α-Ga2O3 (R-3c) doped with W on 6.25% of the Ga sites (2.6×10²¹ cm⁻³), periodic dopants in charge state q = 0, undoped lattice parameters from r2SCAN, w/o SOC by LAK on r2SCAN geometries (remark: not checked against measurements) → W-projected weight of the conduction-band edge 2.4 %, minority-spin CBM minus majority-spin CBM 0.079 eV
diamond (C), Ge_C-Mg_C pair, charge +1, spin 1/2, about Cs symmetry, nucleus: C with 3 C at 1.47 to 1.60 Å and 1 Mg at 1.86 Å, with the most spin by hybrid DFT (HSE06) → smallest-magnitude principal component of the carbon-13 HFC tensor 24.8 MHz, ¹³C hyperfine tensor eigenvalue with the second-largest absolute value 25.4 MHz, largest-magnitude principal value of the ¹³C hyperfine tensor 153 MHz, core spin-polarisation contribution to the ¹³C Fermi contact term -50.3 MHz
(2×1)-reconstructed Si0.5Ge0.5(100) with each dimer atom capped by a single Cl, surface Si atom (bonded to Cl and Ge, and to 2 O of the adsorbate; 1.4 Å below the adsorbate-free surface's top heavy atom) beside reacted O2 (split into 2 × O (on Si)), surface concentration Γ = 0.82 nm⁻² by HSE06 ΔSCF on r2SCAN+rVV10 geometries (remark: one random arrangement of the alloy; other products may be lower) → Si 2p3/2 core ionization energy (relative to the vacuum level of the surface with no adsorbate, calibrated using one experimental peak) 107.67 eV, ΔE_B(Si 2p3/2) relative to the substrate line 2.23 eV
Si/Sn-codoped HfO2 in the antipolar Pbca phase, 3.12 cation% Si and 3.12 cation% Sn, zero pressure, one Hf30SiSnO64 SQS by DFT (LDA) (remark: not checked against measurements) → relative energy with respect to the ferroelectric Pca2_1 phase -4.9 meV per formula unit
AuAl2 [Fm-3m], Al vacancy migration, self-diffusion, rich conditions limited only by precipitation of the pure elements or spontaneous vacancies, not by secondary compounds by PBEsol on r2SCAN geometries (remark: the same calculation in r2SCAN missed its lab check; diffusion in real samples may be far faster) → Q with thermal equilibrium vacancies (Au-rich limit) 2.19 eV, Q with thermal equilibrium vacancies (Al-rich limit) 2.87 eV
OH- and H-covered (10-10) face of AlN (one OH on each topmost aluminum, one H on each topmost nitrogen), etch step *Al + *OH + HF(g) + H2O(g) → *Al-F + H2O(g) + H2O(g) (HF turning OH into H2O, with H2O as the proton's relay), supercell cross-section 0.93 nm² by transition-state theory on r2SCAN+rVV10 (remark: not checked against measurements; the products lie above the transition state; the surface is metastable, as it has a lower form) → log₁₀ of the surface reaction rate constant k (s⁻¹) from the adsorbed state at 25 °C 7.5, log₁₀ of the surface reaction rate constant k (s⁻¹) from the adsorbed state at 250 °C 9.6, log₁₀ of the surface reaction rate constant k (s⁻¹) from the adsorbed state at 600 °C 10.7
ZnInGaO4 [R3m], Co on In's site, ordered model, charge +1, 1 unpaired electron, no free-carrier scattering, 1e20 defects/cm³ by PBEsol (partly with r2SCAN force constants) + T-matrix and Boltzmann transport (remark: the same calculation in r2SCAN missed its lab check on dopants that give free carriers; the defect's scattering is probably a little low; leaves out scattering by the defect's spin or reorientation; the change in the bonds probably reaches beyond the atoms calculated; the real, disordered material conducts heat much less well; sensitive to a small gap between the defect's levels) → ⟨τ_ph-def⁻¹⟩ at 0.5 THz (IFC perturbation only) 0.025 ns⁻¹, ⟨τ_ph-def⁻¹⟩ at 1 THz (IFC perturbation only) 0.39 ns⁻¹, ⟨τ_ph-def⁻¹⟩ at 1.5 THz (IFC perturbation only) 2.0 ns⁻¹, ⟨τ_ph-def⁻¹⟩ at 2 THz (IFC perturbation only) 5.5 ns⁻¹, ⟨τ_ph-def⁻¹⟩ at 3 THz (IFC perturbation only) 28 ns⁻¹, ⟨τ_ph-def⁻¹⟩ at 4 THz (IFC perturbation only) 74 ns⁻¹
N adsorbed on clean Si(100)-p(2×2) with tilted dimers, 6.8 atoms/nm², reaction N(g) → N(surface), 1.18 nm^2 surface supercell by rev-vdW-DF2//r2SCAN+rVV10 (remark: r2SCAN+rVV10 missed its lab check on metals; a rebuilt layer, which a real surface needn't reach) → mean energy change of the reaction on going from zero to this coverage -6.38 eV